With PBEsol+DMFT, we obtain for PdCu2Te6 (P-31m) (+1% biaxial strain in the (0001) plane) a maximum PM-phase persistent d-shell moment of 0.025 μ_B, a largest unscreened (instantaneous) d-shell local moment of 0.810 μ_B and a ratio of the quasiparticle effective mass to the band mass of 1.005.
Calculations on WCo4Cu (F-43m) with PBEsol+DMFT yield a maximum PM-phase persistent d-shell moment of 0.252 μ_B, a largest unscreened (instantaneous) d-shell local moment of 1.458 μ_B and a ratio of the quasiparticle effective mass to the band mass of 1.470.
With PBEsol+DMFT, we obtain for FeNi₅Pd₂ (I4/mmm, tetragonal) (at 3 GPa) a maximum PM-phase persistent d-shell moment of 2.604 μ_B and a largest unscreened (instantaneous) d-shell local moment of 2.807 μ_B.
With PBEsol+DMFT, we obtain for Ca2CuF8 (C2/m) (+2% biaxial strain in the (010) plane) a maximum PM-phase persistent d-shell moment of 0.872 μ_B, a largest unscreened (instantaneous) d-shell local moment of 1.282 μ_B and a ratio of the quasiparticle effective mass to the band mass of 3.268.